Calculated properties

Hf2Ti6CN3 (#12) by PET-MAD-S 1.6 (machine-learned potential) (remark: without LO-TO splitting) => highest optical phonon frequency at Γ 647 cm⁻¹